Computed values

Within r2SCAN+rVV10 with PBEsol's Born charges and ε∞, perovskite-phase SrTiO3 with 2 erbium substituted for titanium and 1 oxygen vacancy for every 8 formula units (lowest arrangement found, stress-free, space group P1, pseudocubic axes a ≤ b ≤ c, single domain at 0 K and fixed strain) (remark: this method missed its lab check; the cell is polar, so this may be a frozen ferroelectric's response; omits the quantum motion that keeps real SrTiO3 non-polar) is found to have a ⟨ε_s⟩ of 33.0, a static dielectric constant ε_0 in the a direction of 32.9, an ε_b(0) of 37.8 and a static dielectric constant along c of 28.3.
N/Cl anion-site codoped P21/c monoclinic ZrO2 at 3.12% and 3.12% of anion sites respectively (stress-free, Zr32O60N2Cl2 cell) was studied in r2SCAN, where its ⟨ε^S⟩, static relative permittivity equals 20.8, its lowest principal low-frequency permittivity at constant strain, electronic plus ionic equals 17.4, its intermediate principal clamped static permittivity ε^S equals 21.7 and its largest eigenvalue of the static dielectric tensor at fixed strain equals 23.4.